Calculated properties

crystal & space group & system & theory & remark & result \\
\hline
Al2NP & P3m1 & (11-20) surface, 3.5 Å film & PBEsol & doubtful: it includes the strain energy of another functional's geometry & surface energy σ 0.47 J/m^2 \\
η-TiNi3 & - & (0001)-oriented surface, t_film = 14.4 Å & PBEsol & - & E_vac − EF 5.13 eV \\